First-principles data

DFT-PBEsol run on As2Se3, 2D form, on the lattice of As2S3 finished: mean distance to the nearest neighbour = 2.396 Å, height between the outermost atoms = 2.924 Å, mean distance from the Se site to its 2 nearest neighbours = 2.427 Å